First-principles data

Calculations on Cs4HfIn4SiP8 [#23] with DFT-PBEsol yield an incompressibility of 27 GPa.
With r2SCAN+rVV10, we obtain for BaRh2Sb2 [I4/mmm] an incompressibility of 70 GPa.
Calculations on HfSiSe (hafnium silicon selenide) [#129] with DFT (r2SCAN) yield an incompressibility of 51 GPa.
With DFT (r2SCAN), we obtain for CoNi2 [P-3m1] an incompressibility of 219 GPa.
With DFT (r2SCAN), we obtain for Ga3P6N13 [R3m] an incompressibility of 158 GPa.
Calculations on the vanadium nitride V7N6 [#148] with DFT (r2SCAN) yield an incompressibility of 297 GPa.
Calculations on Ni4SnGe [P21/m] with DFT (r2SCAN) yield an incompressibility of 165 GPa.
With r2SCAN+rVV10, we obtain for Ba5O4F2 [P-3m1] an incompressibility of 73 GPa.